Simulation summary

When a chemically disordered alloy of Ca1.875Sr1.125SiO (Pnma, #62) is calculated with r2SCAN+rVV10 (remark: The cell didn't keep the structure that is given, since the atoms of one kind of site moved 0.30 Å together, so its values are those of a distorted form), the cell volume per atom is 22.4 Å³/atom. We ran HSE06 on Bi on Si's site next to interstitial Si in diamond cubic Si (Fd-3m) and found that its metastable (+3/+2) triple donor level above the valence band is 0.34 eV, its metastable (+3/+2) triple donor level below the conduction band is 0.80 eV, its metastable (+2/+1) double donor level above the valence band is 0.29 eV and its metastable (+2/+1) double donor level below the conduction band is 0.86 eV.